DFT results

Calculations on monoclinic CoNiSi4(001) (C2/m) (thickness t = 12.8 Å) with DFT (LDA) yield an electronic DOS in a window of about ±0.2 eV centered on the Fermi energy of 0.358 states/eV per atom.
With SevenNet-0 (machine-learned potential), we obtain for CsMgBr3 (R-3m) an enthalpy of formation of -1.8 eV atom⁻¹.